We ran B2GP-PLYP-D3(BJ)//ωB97X-D3(BJ) on the gas-phase dissociation GaEtCl2 → GaEtCl + Cl (remark: not checked against measurements) and found that its BDE(0 K) is 4.34 eV.
When the unimolecular decomposition of GaCl2(OH2)(g) to GaCl(OH2)(g) and Cl(g) is calculated with PBE0-D3(BJ)//ωB97X-D3(BJ) (remark: not checked against measurements), the BDE(0 K) is 2.38 eV.
We ran CCSD(T)//ωB97X-D3(BJ) on the gas-phase dissociation CF3CH2CH3 → CH3CH2CF2 + F (parent molecule: 1,1,1-trifluoropropane) (remark: not checked against measurements) and found that its BDE(0 K) is 5.46 eV.
We ran CCSD(T)//ωB97X-D3(BJ) on the unimolecular decomposition of PdBr2(g) to PdBr(g) and Br(g) (remark: not checked against measurements) and found that its BDE(0 K) is 1.92 eV.
When the unimolecular decomposition of BaI2(g) to BaI(g) and I(g) is calculated with ωB97M-V//ωB97X-D3(BJ) (remark: not checked against measurements), the BDE(0 K) is 3.83 eV.
When SrH → Sr + H (gas phase) is calculated with B2GP-PLYP-D3(BJ)//ωB97X-D3(BJ) (remark: not checked against measurements), the BDE(0 K) is 1.59 eV.
When the gas-phase dissociation NbF5(C2H4) → NbF4(C2H4) + F is calculated with r²SCAN-D4//ωB97X-D3(BJ) (remark: not checked against measurements), the BDE(0 K) is 5.20 eV.
We ran ωB97M-V//ωB97X-D3(BJ) on the gas-phase dissociation ZrF4(py) → ZrF4 + pyridine (py: pyridine) (remark: not checked against measurements) and found that its BDE(0 K) is 1.06 eV.